DFT results

Formula, Symmetry, Case, Functional, Remark, Result
La2GeBr2, R-3m, -, rev-vdW-DF2, doubtful, harmonic mean of the directional hole effective masses 0.840 m₀
rhombohedral Mg₄ZnO₅, R3̄m, (101̄0) plane strained biaxially by +1.5%, rigid-ion Morse (force field), -, strain energy per atom 4.426 meV atom⁻¹; mean biaxial stress (tension positive) 4.871 GPa
MgSc2C2, P-3m1, -, PBE, -, crystal density 3.396 g/cm3; mean nearest-neighbour distance 2.362 Å; a-axis length 3.971 Å; cell parameter along the c axis 4.949 Å; avg. NN distance at the Sc site (4 neighbors) 2.325 Å
YScInN3, I4mm, -1% biaxial strain in the (100) plane, PBEsol, -, V/N 12.6 Å³/atom
orthorhombic Sc₂InGaN₄, Pmm2, (001) plane strained biaxially by +0.5%, PBE, -, theoretical direct band gap 1.706 eV
ScInSe₂Te, -, ultrathin sheet, revPBE, doubtful, ionisation energy 5.02 eV
HfMoC, P3m1, -, r2SCAN, -, "near-Fermi-level density of states (DOS, window half-width ≈ 0.2 eV) 0.495 states/eV per atom; mean Fermi speed 2.203 10⁵ m/s"
orthorhombic EuAg₄In₈, Fmmm, -, PBE+U, -, formation energy per atom -0.14 eV per atom